{"formula": "diamond cubic Si", "sg": "Fd-3m", "case": "interstitial Ta, charge 0, spin 1/2, about C3v symmetry, nucleus: Si with 4 Si at 2.32 to 2.48 Å and 1 Ta at 2.46 Å, 2.46 Å from the atom with the most spin, mean of 3 alike", "xc": "HSE06 hybrid DFT", "remark": "sensitive to the k-mesh; the isotropic part lacks core polarization", "²⁹Si isotropic hyperfine coupling constant [MHz]": 6.58, "b(²⁹Si) (A∥ = a + 2b) [MHz]": -0.35}